First-principles data

InGaZnO4 (P2/m), W on In's site next to a vacancy of In, Ga and Zn ordered in rows, charge +1, spin 1/2, on the In site with 6 O at a mean 2.19 Å and the In site with 6 O at a mean 2.19 Å, about C1 symmetry, nucleus: Zn with 5 O at 1.97 to 2.20 Å, 2.02 Å from the atom with the most spin
functional: HSE06 hybrid DFT
remark: the isotropic part lacks core polarization
smallest-magnitude principal value of the ⁶⁷Zn hyperfine tensor: -13.9 MHz
⁶⁷Zn principal hyperfine coupling constant (intermediate in magnitude): -19.5 MHz
principal component of A(⁶⁷Zn) with the largest absolute value: -20.0 MHz